[rev-vdW-DF2] ordered Ba0.5Sr0.5ICl (R3m, No. 160) (remark: doubtful: the cell and its end members may not have kept one structure): energy of mixing from BaSrCl4 and BaSrI4 in the R-3m structure = 66.27 meV/atom